Calculated properties

According to PBE0-D3(BJ), the gas-phase reaction Co(MeCp)(C2H4)2 → Co(C2H4)2 + MeCp has a shortest Co-C distance to the leaving ligand in the reactant of 2.052 Å, a longest Co-C distance to the leaving ligand in the reactant of 2.089 Å, a total Wiberg-Mayer bond order to the leaving ligand of 1.15, a Bader charge on the leaving ligand in the reactant of -0.26 e and an electronic dissociation energy to unrelaxed fragments of 404 kJ/mol. According to RPBE//rev-vdW-DF2, MnP-type palladium monosilicide [Pnma, #62] (remark: not checked against measurements; counts from a falsely ferromagnetic state of an element) has a harmonic free energy of formation at 200 °C of -0.517 eV/atom, a harmonic free energy of formation at 300 °C of -0.519 eV/atom and a harmonic free energy of formation at 400 °C of -0.521 eV/atom. At the r2SCAN ΔSCF on r2SCAN+rVV10 geometries level, a surface Ir atom (bonded to 9 Ir, and to O of the adsorbate; 1.2 Å below the adsorbate-free surface's top heavy atom; one of 2 alike) beside intact adsorbed SO2 on (111) surface of iridium with 25% of its fcc hollows occupied by oxygen in a 2×2 superstructure (coverage 0.98 per nm²) (remark: a bond of the surface opens) shows a core-level Ir 4f7/2 binding energy (from the Fermi level, calibrated to one measured line) of 60.61 eV, a core-level Ir 4f7/2 binding-energy shift (relative to the substrate's own line) of -0.19 eV, an initial-state part of the Ir 4f7/2 shift (relative to the substrate's own line) of -0.23 eV and a final-state (screening) part of the Ir 4f7/2 shift (relative to the substrate's own line) of 0.04 eV. According to rev-vdW-DF2, CHCC on the Si-terminated (111) surface of CoSi2 has a net Bader charge on the adsorbate of -2.91 e, a work function change on adsorption (one adsorbate per 1.12 nm²) of -0.37 eV and a highest harmonic wavenumber of the adsorbate of 3087 cm-1. According to B3LYP-D4/C-PCM, the second intermediate in the aqueous cleavage of the Ga-N bond of Ga(OH)2(H2O)-NHGa(OH)2(H2O) (a cluster model of GaN) by HF2⁻ with NH4⁺ (3 further explicit waters, etchant at 1 mol/L, its parts already together, a path on which the metal first binds the new group; at this point: with the bond whole and a new group other than water on the metal) has a Ga-N distance (bond to the leaving group) of 1.983 Å. At the scalar-relativistic CCSD(T) level, an isolated neutral Se–Te atom pair (lowest electronic state found, relative to the separate atoms) (remark: not checked against measurements) shows an interaction energy (2.2 Å apart) of -2.745 eV. According to ωB97M-V/SMD//B3LYP-D4, the first transition state in the aqueous cleavage of the Si-N bond of SiF3-NHSiH3 (a cluster model of silicon nitride) by H3PO4 with H3O⁺ (3 further explicit waters, etchant at 1 mol/L, its parts already together, associative path; at this point: Si-O forms) has a Si-N Wiberg bond order (bond to the leaving group) of 0.86, an intrinsic atomic orbital charge on the central Si of 2.01 e, an intrinsic atomic orbital charge on the leaving N of -1.20 e and a Si-O Wiberg bond order (forming bond) of 0.22. According to HISS, a substitutional Ir impurity at the Hf site in monoclinic hafnium(IV) oxide (net spin 1 μB at charge 0 and 0 μB at charge -1) (remark: the host also self-traps holes; such barriers missed their lab check, and real ones can be far lower) has a Marcus capture barrier (hole capture at charge -1) of 1.30 eV. At the r2SCAN ΔSCF level, an Al atom (bonded to 4 O at 1.75 to 1.92 Å; 2.8 Å from the defect's centre; 3.3 Å into the amorphous Al2O3 from the electrode's outer plane) at an O vacancy (1.9 Å into the amorphous Al2O3 from the electrode's outer plane) in a stack of amorphous Al2O3 film with TiN(001) top and bottom electrodes and 5.2 × 10¹⁴ cm⁻² of extra oxygen (remark: atoms' shifts narrowly missed their lab check; one small model of the interface; the stack has a lower, rebuilt form; the frozen core made Al's shifts 12% off in test molecules) shows a core-level Al 2p binding-energy shift (relative to the same atom without the defect) of 0.63 eV. According to RPBE, a perfect crystal of bcc Mo (pulled normal to (112) at 0 K with the lateral lattice held and no shear, in its smallest cell, which allows no slip, tension positive) has a normal stress (at 18% strain) of 35.2 GPa, a normal stress (at 21% strain) of 36.9 GPa, a normal stress (at 24% strain) of 38.1 GPa, a normal stress (at 27% strain) of 39.0 GPa, a normal stress (at 30% strain) of 39.5 GPa and a normal stress (at 33% strain) of 39.7 GPa. At the transition-state theory on r2SCAN+rVV10 level, the reaction Si-N + H2 → Si-H + H-N of one molecule with one Si-N bond in amorphous Si52N56H16 (a model of Si-rich SiN:H at 13 at.% H concentration) (at one 1.79 Å bond picked for a low product, with the attacked Si bonded to 3 N and 1 Si, and the leaving N to 3 Si at angles of 111° and 128° to the bond) (remark: not checked against measurements; the glass is a bond-switching model; no tunnelling or back reaction) shows a log10 of the prefactor in s⁻¹ (including the zero-point term, 900 °C) of 12.2. At the DFT-LDA level, 2L MoS2 (R-type, AbA BcB → AbA CaC sliding) (under a vertical pressure of 1 GPa, sites lettered from the bottom, anions in capitals) (remark: not checked against measurements) shows a lattice constant (fixed at the lone layer's) of 3.120 Å, a change in the electrostatic potential step (vacuum above minus below) of 202.8 mV, a switchable 2D polarization (half the magnitude of the change in the vertical dipole per area) of 0.898 pC/m, a sliding barrier of 27.00 meV per unit cell, a sliding barrier per area of 3.202 meV/Å² and a peak interlayer shear stress of 905 MPa. At the ωB97M-V//ωB97X-D3(BJ) level, the gas-phase dissociation Si(OH)(OtBu)2⁻ → Si(OtBu)2 + OH⁻ (remark: not checked against measurements) shows a dissociation energy at 0 K of 3.01 eV. At the DFT (PBEsol) level, interstitial N at the (101) twin boundary in C54 TiSi2 (one solute atom per 0.80 nm², with a the shortest axis and c the longest) (remark: not checked against measurements) shows a Rice-Wang change in the work of separation per solute atom (negative if embrittling) (solute at its most stable site on either fracture surface) of -1.84 eV. At the harmonic transition-state theory on rev-vdW-DF2 level, Mo(PF3)6* dissociation to Mo(PF3)5* + PF3* on Si-terminated MoSi2(112) (tetragonal phase) (remark: this method missed its lab check on barriers) shows a log10 of the forward rate constant in s⁻¹ (200 °C) of -1.1, a log10 of the forward rate constant in s⁻¹ (300 °C) of 1.4, a log10 of the forward rate constant in s⁻¹ (400 °C) of 3.1, a log10 of the backward rate constant in s⁻¹ (300 °C, per site at unit coverages) of -0.2 and a log10 of the reaction probability per collision from the gas (300 °C) of -12.9. At the r2SCAN with HSE06 band edges level, an interstitial Zn atom in wurtzite beryllium monoxide (remark: a lower state may be missing; the host's gap may be too narrow; the guest may have taken a host atom's site) shows a transition level above valence band (+2/+1) of 5.69 eV, a transition level below conduction band (+2/+1) of 3.88 eV, a transition level above valence band (+1/0) of 6.33 eV and a transition level below conduction band (+1/0) of 3.23 eV. According to r2SCAN meta-GGA, a Ga atom (bonded to 4 O; 2.92 Å from the defect) at an O vacancy (charge 0; the missing O was bonded to 1 Ga and 2 Zn; nearest metals Ga at 1.5 Å, Zn at 1.6 Å, Zn at 2.6 Å, Ga at 2.9 Å and Zn at 3.7 Å) in amorphous oxide with a metal composition of In:Ga:Zn = 1:3:6 (remark: not checked against measurements; a learned potential made the glass; includes a lasting rearrangement of the glass; with the core hole its sign may differ) has an initial-state Ga 1s binding-energy shift (relative to its element's mean in the defect-free film) of 0.10 eV and an initial-state Ga 1s binding-energy shift (relative to the same atom without the defect) of -0.04 eV. At the r2SCAN meta-GGA level, brittle cleavage parallel to the (110) crystallographic plane of TaC (tantalum(IV) carbide) [Fm-3m, #225] (remark: this method missed its lab check; may depend on the slab's thickness; r2SCAN probably overstates the clean faces' magnetism; leaves out plastic flow and lattice trapping) shows a Griffith mode-I fracture toughness (lowest over the crack front's directions) of 1.71 MPa m^0.5 and a Griffith mode-I fracture toughness (highest over the crack front's directions) of 1.81 MPa m^0.5. According to r2SCAN + a Boltzmann size-effect model, Y2Rh3Ge [R-3m, #166] ((11-20) top surface, current along [1-10-1], single crystal with fully diffuse surfaces) (remark: not checked against measurements; its bulk resistivity comes from a calculation that missed its lab check) has a thin-film resistivity at 295 K (5 nm thick) of 35.9 μΩ cm, a thin-film resistivity at 295 K (10 nm thick) of 30.9 μΩ cm and a thin-film resistivity at 295 K (20 nm thick) of 28.2 μΩ cm. According to optB88-vdW//rev-vdW-DF2, Ru(CO)4 adsorbed on Ru(0001) with an H precoverage of 9.8 nm⁻² (1.02 nm² cell) (remark: the same calculation in rev-vdW-DF2 missed its lab check on clean surfaces; it may split as it lands) has an adsorption energy (negative if bound) of -3.33 eV. According to harmonic transition-state theory on optB88-vdW//rev-vdW-DF2, bond cleavage in Mo(NH)F3* yielding MoNF3* and H* on the Mo/N-terminated (001) facet of β-phase Mo2N (remark: the same calculation in rev-vdW-DF2 missed its lab check on barriers) has a log10 of the forward rate constant in s⁻¹ (200 °C) of 2.6, a log10 of the forward rate constant in s⁻¹ (300 °C) of 4.5, a log10 of the forward rate constant in s⁻¹ (400 °C) of 5.8 and a log10 of the backward rate constant in s⁻¹ (300 °C, per site at unit coverages) of 3.7. According to r2SCAN ΔSCF, Hf on Ga's site in InGaZnO4 [P2/m] (Ga and Zn ordered in rows, charge +1, atom: O with 1 Ga at 1.90 Å, 1 Hf at 1.99 Å and 2 Zn at 2.01 to 2.44 Å, 2.0 Å from the defect) (remark: such values missed their lab check) has a core-level O 1s binding-energy shift (relative to the same site in the perfect crystal) of 0.53 eV, a core-level O 1s binding-energy shift (relative to the mean over O's sites in the perfect crystal) of 0.80 eV, an initial-state part of the O 1s shift (relative to the same site in the perfect crystal) of 0.53 eV and a final-state (screening) part of the O 1s shift (relative to the same site in the perfect crystal) of 0.00 eV. At the HSE06 hybrid DFT level, F on O's site in amorphous In-Ga-Zn oxide (In:Ga:Zn = 3:1:2) (at an O site originally bonded to Ga at 1.80 Å, In at 2.07 Å, In at 2.24 Å) (remark: a learned potential made the glass; not checked against measurements; one site in one model; the ion has left its site, so it's more like an interstitial near a neutral vacancy) shows a transition level below conduction band (+1/-1) of -0.71 eV. According to r2SCAN ΔSCF on r2SCAN+rVV10 geometries, a C atom (in C4H12NSi; bonded to 2 H, N and C; one of 2 alike) of the adsorbed product of the step O-H* + SiH2(NEt2)2 → O-SiH2(NEt2)* + HNEt2 on hydroxylated monoclinic ZrO2(-111), with 4.5 bridging OH per nm² (coverage 0.75 per nm²) (remark: not checked against measurements; the product may have lower forms) has a core-level C 1s binding-energy shift (relative to C bonded to 2 H, N and C in gaseous SiH2(NEt2)2) of -0.49 eV, an initial-state part of the C 1s shift (relative to C bonded to 2 H, N and C in gaseous SiH2(NEt2)2) of 0.52 eV and a final-state (screening) part of the C 1s shift (relative to C bonded to 2 H, N and C in gaseous SiH2(NEt2)2) of -1.01 eV. At the DFT (PBEsol) level, the RuO2(110)-supported Rh_6 cluster (bare support) (lowest flat-lying form) (remark: the slab's magnetism may be an artefact) shows a shortest Rh-Rh distance within the cluster of 2.42 Å, a shortest distance to a surface O atom of 1.98 Å, a net Bader charge on the cluster of 1.70 e, a net Hirshfeld spin moment on the cluster of 0.4 μB and an adhesion energy against the free cluster frozen in this shape (positive if bound) of 11.64 eV. According to ωB97M-V/SMD//B3LYP-D4, the breaking of the Si-Ge bond in a cluster model of SiGe, SiH2(GeH3)-GeH3, on reaction with HF2⁻ in the aqueous phase (3 further explicit waters, etchant at 1 mol/L, associative path) (remark: this method missed its lab check; no saddle was found, so a constrained structure stands in for it) has an electronic energy of the second transition state relative to the separated reactants (Si-Ge breaks) of 25.9 kJ/mol. According to ωB97M-V/SMD//B3LYP-D4, the third intermediate in the aqueous cleavage of the Si-N bond of Si(NH2)3-NHSiH3 (a cluster model of silicon nitride) by HF (3 further explicit waters, etchant at 1 mol/L, associative path; at this point: adduct) has a Si-N Wiberg bond order (bond to the leaving group) of 0.37, an intrinsic atomic orbital charge on the central Si of 1.77 e, an intrinsic atomic orbital charge on the leaving N of -0.95 e and a Si-F Wiberg bond order (new bond) of 0.49. According to ωB97M-V//ωB97X-D3(BJ), the gas-phase dissociation WPhF5⁺ (rearranged) → WPhF4 + F⁺ (remark: not checked against measurements) has a dissociation energy at 0 K of 12.37 eV. At the r2SCAN + T-matrix and Boltzmann transport level, a substitutional H impurity at the P site in c-boron monophosphide (neutral, H relaxed off the site, 1e20 defects/cm³) (remark: this method missed its lab check) shows a lattice thermal conductivity at 300 K (with only the defect's mass change) of 328 W/(m K) and a lattice thermal conductivity at 300 K (with only the defect's force-constant change) of 134 W/(m K). At the r2SCAN ΔSCF level, N on Ge's site next to N on Ge's site in diamond-cubic Ge [Fd-3m] (at the measured lattice, charge 0, atom: Ge with 1 N at 1.94 Å and 3 Ge at 2.46 to 2.52 Å, 1.9 Å from the defect) (remark: such values missed their lab check; one k-point can split like atoms by about 0.3 eV) shows a core-level Ge 2p binding-energy shift (relative to the perfect crystal) of 0.45 eV, an initial-state part of the Ge 2p shift (relative to the perfect crystal) of 0.30 eV and a final-state (screening) part of the Ge 2p shift (relative to the perfect crystal) of 0.15 eV. At the r2SCAN+rVV10 level, the reaction N-H* + HfI4 → N-HfI3* + HI at a full inhibitor layer of butanal (bound by butanal → C4H8O*; 0.9 per nm²) on a-Si3N4 with 4.3 NH2/nm² and 4.3 NH/nm² (1.16 nm² cell) (remark: not checked against measurements; its edge-sharing tetrahedra may be unusually reactive; one patch of a glass that a learned potential made; other bonds change too; the slab has a lower form) shows a reaction energy (from the separated reactants to the adsorbed products) of -1.89 eV and a reaction energy (from the separated reactants to the separated products) of -0.98 eV. At the r2SCAN+rVV10 level, atomic chlorine (one atom) on a free-standing pristine two-layer sheet of hexagonal SiO2 (remark: the atom probably desorbs more easily than it passes) shows a zero-point correction to the barrier to pass through the sheet from where it lands of 0.02 eV.